Crystal  Symmetry  Method  Remark  Formation energy per atom [eV atom⁻¹]
Ru2Si2Y  I4/mmm, #139  r²SCAN  doubtful: it includes the strain energy of another functional's geometry  -0.98